Q: What does HSE06 give for cubic Na₂ZrF₆ (Fm3̄m)?
A: The net moment is 0.00 μB/atom.

Q: What does r2SCAN give for trigonal Mg₂ScAlS₅ (P3̄m1)?
A: The net moment is 0.00 μB/atom.

Q: What does r2SCAN give for mawbyite (PbFe₂(AsO₄)₂(OH)₂)?
A: The net moment is 0.00 μB/atom.

Q: What does r2SCAN give for U4ZrC3 (R-3m)?
A: The net moment is 0.00 μB/atom.

Q: What does r2SCAN give for cubic VFeCoBe (F4̄3m)?
A: The net moment is 0.00 μB/atom.

Task: estimate the PBE result for tetragonal Ta₃Os₅B₂ (P4/mbm).
Answer: net moment 0.00 μB/atom

Task: estimate the r2SCAN result for BaH(NH2) (C2/m).
Answer: net moment 0.00 μB/atom

Task: estimate the r2SCAN result for cubic KPbTaTcO₆ (F4̄3m).
Answer: net moment 0.00 μB/atom

Task: estimate the r2SCAN result for orthorhombic W₂CoB (Cmcm).
Answer: net moment 0.00 μB/atom

Q: What does PBE give for orthorhombic BaEuMg₂Ag₂ (Pmn2₁)?
A: The net moment is 0.00 μB/atom.

As measured, MnFe2O4 (spinel, Fd-3m) has a saturation moment per atom of 0.714 μB (0 K).
Q: What does PBE+U give for orthorhombic MnFe₂O₄ (Imma)?
A: The net moment is 0.71 μB/atom.

Task: estimate the r2SCAN result for monoclinic GeReO₄ (P2/c).
Answer: net moment 0.00 μB/atom

Task: estimate the rev-vdW-DF2 result for monoclinic PdICl (Pc).
Answer: net moment 0.00 μB/atom

Q: What does r²SCANh give for rhombohedral Lu₃CuSiS₇ (R3)?
A: The net moment is 0.00 μB/atom.

Q: What does r2SCAN give for monoclinic Nd₂O₂(O₂) (C2/m) (remark: 4f moments left out)?
A: The net moment is 0.00 μB/atom.

Q: What does r²SCAN+rVV10 give for orthorhombic CuInGeS₄ (Imma)?
A: The net moment is 0.00 μB/atom.